1. Mo(110) (clean surface), surface Mo atom (bonded to 10 Mo, and to O and Si of the adsorbate; 0.1 Å above the adsorbate-free surface's top heavy atom) beside intact adsorbed Si(OEt)4, surface coverage 0.89 nm⁻²: RPBE ΔSCF on r2SCAN+rVV10 geometries (remark: its lab check passed, but had no case like this; partly dissociated, with a bond stretched by over 18%) Mo 3d5/2 binding energy (referenced to the Fermi level, calibrated to one measured line) 227.77 eV, Mo 3d5/2 CLS relative to the substrate component -0.12 eV